{"compound": "cubic Al3CrZr24N32", "space_group": "Pm-3m, no. 221", "system": "(100) surface plane", "method": "r2SCAN meta-GGA", "surface energy γ [J m-2]": 1.4}
{"compound": "LiLuMo3O8", "space_group": "P63mc", "method": "r2SCAN meta-GGA", "modulus of elasticity in shear [GPa]": 76, "elastic modulus (E) [GPa]": 197}
{"compound": "Ba3Mg6Bi5Sb", "space_group": "P-3m1", "system": "wavelength: 980, thickness: 1000, diameter: 20, bias: 1, gap: HSE06, bands: hse06", "method": "AMSET (on HSE06's bands)", "photodiode electron mobility μn [cm2/V·s]": 86.0, "photodiode hole mobility μh [cm2/V·s]": 146.1}
{"compound": "orthorhombic NaHg5", "space_group": "Immm, no. 71", "method": "r2SCAN meta-GGA", "K0 [GPa]": 26}
{"compound": "orthorhombic Rb2CdZn4As4", "space_group": "Cmcm, no. 63", "system": "(111) surface plane", "method": "r2SCAN meta-GGA", "surface energy γ [J m-2]": 0.4}
{"compound": "tetragonal Sr2LaBiAlO4", "space_group": "P4/nmm, no. 129", "method": "DFT (PBEsol)", "net magnetic moment μ [μ_B/atom]": 0.0}
{"compound": "orthorhombic ordered Ga0.2Al0.8P", "space_group": "Cmc2_1, no. 36", "method": "HSE06 hybrid DFT", "net magnetic moment μ [μ_B/atom]": 0.0}
{"compound": "RhTe2", "space_group": "Pa-3", "method": "r²SCAN+rVV10", "modulus of elasticity in shear [GPa]": 57, "elastic modulus (E) [GPa]": 147}
{"compound": "trigonal In2SnSe4", "space_group": "P-3m1, no. 164", "method": "r2SCAN meta-GGA", "average volume per atom [Å³/atom]": 30}
{"compound": "cubic TiAuAl", "space_group": "F-43m, no. 216", "system": "carriers: holes", "method": "full matrix elements in PBEsol, on HSE06's bands", "hole mobility calculated with full matrix elements [cm2/V·s]": 15}
{"compound": "Be2B2O5", "space_group": "Cmc21", "method": "r2SCAN meta-GGA", "modulus of elasticity in shear [GPa]": 139, "elastic modulus (E) [GPa]": 329}
{"compound": "monoclinic Dy2ZnTiO6", "space_group": "Pm, no. 6", "method": "r2SCAN meta-GGA", "remark": "4f moments left out", "net magnetic moment μ [μ_B/atom]": 0.0}
{"compound": "monoclinic NaLiCa4Sb2O2", "space_group": "P2/m, no. 10", "method": "HSE06 hybrid DFT", "Nv*K* for holes (HSE06)": 1.5, "minimum effective mass of holes over all directions at the HSE06 level [mₑ]": 0.15, "maximum effective mass of holes over all directions with the HSE06 hybrid functional [mₑ]": 0.99, "smallest HSE06-calculated vertical energy distance from the hole band to the next band near the VB edge [eV]": 0.11, "assured valence-band Fermi surface complexity factor Nv*K* from HSE06": 1.5, "assured hole DOS mass mdh calculated with the HSE06 hybrid functional [mₑ]": 0.43}
{"compound": "rock-salt lithium hydride", "method": "HSE06 hybrid DFT", "computed smallest direct gap [eV]": 3.97}
{"compound": "orthorhombic Ti2B2C", "space_group": "Cmcm, no. 63", "method": "r2SCAN meta-GGA", "line resistivity at 8 nm linewidth and 300 K (square cross-section, r2SCAN with any spin-orbit coupling correction) [μΩ cm]": 22.4, "r2SCAN Drude scattering time τ of electrons at room temperature, including any SOC correction [fs]": 27.8, "r2SCAN Ziman electron-phonon resistivity at 77 K, SOC-corrected where applicable [μΩ cm]": 0.32, "ħω_p (r2SCAN, incl. any SOC correction) [eV]": 4.00, "r2SCAN phonon-limited temperature coefficient of resistivity α at room temperature with any correction for spin-orbit coupling [% per K]": 0.527, "resistivity along the most resistive direction divided by that along the least resistive (r²SCAN, any spin-orbit correction included)": 1.35}
{"compound": "Dy3Er3Pb2B2", "space_group": "Amm2", "method": "r2SCAN meta-GGA", "mass density [g cm⁻³]": 9.43, "energy relative to competing phases [meV/atom]": 144, "N(EF) [per eV per atom]": 0.51}